[TASK] O interstitial close to the SiO2/Si(001) interface, 1.5% biaxially compressed, 0.1 Å on the Si side of interface 1, coordinated by 2 Si at charge 0 and by 2 Si at charge -2 (remark: one site in one model; one charge is only metastable; its rebonding leaves an atom further out short of a bond; the same calculation in HSE06 missed its lab check): E(0/-1) − EV, with EV of Si = 3.56 eV
[r2SCAN] interstitial Si near the interface of Si4O5N2 on Si(001), 0.3 Å into the amorphous Si4O5N2 from interface 1, bonded to 1 N + 3 Si at charge +2, bonded to 1 O + 2 Si at charge -2 (remark: one site in one model; one charge is only metastable; includes a wider rearrangement of the stack; the defect moves or rebonds away from this site; the same calculation in HSE06 missed its lab check): E(0/-2) − EV, with EV of Si = 1.82 eV